r²SCAN gives Sr substituting for Ca (8-fold site) in Ca3Ir2Si4 (C2/m) (1 in 9) a density of states within about 0.4 eV of the Fermi energy of 0.389 states/eV per atom.
r²SCAN predicts that the point defect V_C^{×} (site 1 of 6) in Al4Hf2ZrC6 (R3m) (52-atom cell) has a density of states within about 0.4 eV of the Fermi energy of 0.159 states/eV per atom.
OFR2 predicts that MoPt9In2 (P4/mmm) has a density of states within about 0.4 eV of the Fermi energy of 0.624 states/eV per atom.
GGA-PBEsol gives the point defect Cu_Zn (next to 1 S and 3 Se) in MgZnSSe (Cm) (1 in 8) (remark: doubtful) a total spin moment per cell of 0.102 Bohr magnetons and a maximum spin magnetic moment on a single atom of 0.035 Bohr magnetons.
r²SCAN predicts that the (10-10) surface of Ca4RhAg3 (R-3m) (4.4 Å film) has a surface formation energy of 0.72 J/m^2.
HSE gives the point defect Nb_V in Cr3Si-type V3Ni (1 in 24) a ΔE_sub of 0.41 eV.
HSEsol gives the (010) surface of PdGa3Sn (P21/m) (7.8 Å film) a work function of 4.29 eV.
r2SCAN+SOC gives Hf substituting for Zr (site 2 of 2) in ZrMoN2 (R-3) (1 in 12) a ΔE_sub of -0.06 eV.
HSE gives the (0 0 1) surface plane of gallium(II) oxide (GaO) (P4_12_12) (11.2 Å film) a calculated electronic band gap of 0.00 eV.
r²SCAN gives the (11-20) surface plane of yttrium selenide fluoride (YSeF) (P6_3/mmc) (3.9 Å film) an ionization potential (IP) of 6.76 eV.
HSE predicts that Rb3K2LiBi2 (R-3m) has a calculated electronic band gap of 0.59 eV.
MACE-MPA-0 (machine-learned potential) gives RuCu4Ni4 (I4/mmm) a shear modulus (VRH average) of 69.92 GPa, a Hill Young's modulus EH of 184.2 GPa, a C11 of 274.2 GPa, a C12 of 88.22 GPa, a C13 of 143.4 GPa and a C33 of 213.7 GPa.
GGA-PBEsol predicts that CaRuB (P4/nmm) (remark: doubtful) has a C11 of 142.4 GPa, a C12 of 38.46 GPa and a polycrystalline Poisson's ratio ν (Hill average) of 0.205.
r²SCAN gives the point defect Cs_Ra in Ra2SrPtO6 (Fm-3m) (1 in 8) a lattice parameter a of 8.665 Å, an average distance from the impurity site to the 12 nearest atoms of 3.174 Å and a change in average atomic volume of 0.409 %.
r²SCAN predicts that As substituting for S in a sheet of NbS2 (1 in 24) has a density of states within about 0.4 eV of the Fermi energy of 0.341 states/eV per atom.
GGA-PBEsol gives the point defect Zr_Ta (site 2 of 2) in Ta4GaGeC2 (P-6m2) (1 in 16) a density of states within about 0.4 eV of the Fermi energy of 0.407 states/eV per atom.